Calculated properties

monoclinic Ba2YInTe5 (P21), neutral Ba vacancy (site 2 of 2), 36-atom cell, μ_i = μ_i(pure element) by r2SCAN -> formation energy E_f 6.34 eV